First-principles data

carbon substituting for oxygen together with added hydrogen near the amorphous SiO₂/amorphous InGaZnO₄ interface, in the amorphous InGaZnO₄, 4.0 Å away from interface 1
functional: hybrid DFT (HSE06)
remark: one site in one model; includes a wider rearrangement of the stack; an unsure charge correction; the passivant doesn't stay bonded at the defect; not checked against measurements
E_bind (> 0 if bound) relative to interstitial H 6.0 Å into amorphous InGaZnO₄, E_F at VBM (a-InGaZnO₄): 0.00 eV
E_bind (> 0 if bound) relative to interstitial H 6.0 Å into amorphous InGaZnO₄, E_F at mid-gap (a-InGaZnO₄): 0.00 eV